DFT results

* cubic BAs (F-43m), Ta on B's site: hybrid DFT (HSE06) shortest Ta–B bond length, q = +2 2.17 Å, Ta displacement from the ideal lattice site, charge state +2 1.96 Å, shortest Ta–B bond length, q = +1 2.16 Å, Ta displacement from the ideal lattice site, charge state +1 2.00 Å, shortest Ta–B bond length, q = 0 2.12 Å, Ta displacement from the ideal lattice site, charge state 0 2.04 Å